DFT results

crystal & case & theory & remark & result \\
\hline
the reaction Ru(CH3C(O)CHC(CH2)O)(acac)2* → Ru(acac)2* + CH3C(O)CHC(CH2)O* on Ru(10-11) & acac: acetylacetonate & harmonic transition-state theory on optB88-vdW//rev-vdW-DF2 & the same calculation in rev-vdW-DF2 missed its lab check on barriers; close to its periodic image, so may depend on the cell's size & log10 of the forward rate coefficient in s⁻¹ at 200 °C 2.3; log10 of the forward rate coefficient in s⁻¹ at 300 °C 4.3; log10 of the forward rate coefficient in s⁻¹ at 400 °C 5.7 \\
the reaction cyclo[C(CH3)CCCHCH(O)]* → cyclo[C(CH2)CCCHCH(O)]* + H* on Ir(100) & - & harmonic transition-state theory on r2SCAN+rVV10//rev-vdW-DF2 & the same calculation in rev-vdW-DF2 missed its lab check on barriers & log10 of the forward rate coefficient in s⁻¹ at 200 °C 6.7; log10 of the forward rate coefficient in s⁻¹ at 300 °C 7.8; log10 of the forward rate coefficient in s⁻¹ at 400 °C 8.6; log10 k$_{b}$ (s⁻¹ per site, unit coverages) at 300 °C 5.6 \\
reaction Rh(CH2CHCHCH2)(Cp)* → Rh(CH2CHCHCH2)* + (Cp)* on Rh(211) precovered with 7.9 O per nm² & simulation cell of 1.78 nm² in the surface plane & harmonic transition-state theory on optB88-vdW//rev-vdW-DF2 & the same calculation in rev-vdW-DF2 missed its lab check on clean surfaces' barriers; the layer rearranges into a higher form than its reference, and a lower one may exist; the saddle is mainly another motion than the bond's breaking; may be too fast, as any rise to the separated fragments isn't counted & log10 of the forward rate coefficient in s⁻¹ at 200 °C 8.7; log10 of the forward rate coefficient in s⁻¹ at 300 °C 9.5; log10 of the forward rate coefficient in s⁻¹ at 400 °C 10.0; log10(reaction probability per collision from the gas) at 300 °C, site blocking by the layer ignored 0.0 \\
decomposition of adsorbed Al(CH$_{3}$)F$_{2}$ to adsorbed AlF$_{2}$ and adsorbed CH$_{3}$ on the Mo(110) surface & - & harmonic transition-state theory on rev-vdW-DF2 & this method missed its lab check on barriers; no saddle, as the path falls straight to the products & log10 of the forward rate coefficient in s⁻¹ at 200 °C 10.0; log10 of the forward rate coefficient in s⁻¹ at 300 °C 10.2; log10 of the forward rate coefficient in s⁻¹ at 400 °C 10.4; log10 k$_{b}$ (s⁻¹ per site, unit coverages) at 300 °C 7.5 \\